1. Ge2NF in Aem2, at 4.5 GPa: PBE0@PBE computed energy gap 1.5 eV
2. K in Im-3m: r²SCAN+D4 C44 2.70 GPa, ν_VRH 0.328 [experiment: C44 1.9 GPa (cubic, single crystal, 298 K, adiabatic), Poisson's ratio 0.35 (bcc, 298 K, annealed)]
3. SrCaVMnO6 in No. 47: MACE-MPA-0 (machine-learned potential) (remark: without LO-TO splitting) ω_max(Γ) 556 cm⁻¹
4. Y2ZnSe4 in P3m1, at 1.5 GPa: HSE06@PBE computed Eg (direct) 1.234 eV
5. ScMg2TaS6 in No. 225: GGA-PBE atomic volume 23 Å3/atom
6. PbSnSe2 in No. 99: rev-vdW-DF2 atomic volume 28 Å3/atom
7. V2Co3Cu3 in C2/m: GGA-PBE DOS within ~0.2 eV of EF 0.670 states/eV per atom
8. L10 NiMn: r²SCAN+rVV10 magnetic moment per atom 2.4 μB/atom